Simulation summary

r²SCAN gives interstitial F in non-crystalline In-Zn oxide of metal ratio In:Zn = 5:1 (q = -1, μ<sub>3</sub>-fluoride, In–F = 2.16, 2.24, 2.27 Å) (remark: a learned potential made the glass) a wavenumber of the highest harmonic normal mode of the defect in a frozen host of 433 1/cm and a Bader partial charge on that fluorine of -0.81 e.

rev-vdW-DF2 gives BH<sub>2</sub> adsorbed on the (0001) surface of ruthenium precovered with 1.3 hfac per nm² (1.59 nm² cell, hfac: hexafluoroacetylacetonate) a net Bader charge of the adsorbate of -0.15 e, an adsorption-induced work function change of -0.04 eV and a highest unscaled harmonic adsorbate frequency ω<sub>max</sub> of 1888 1/cm.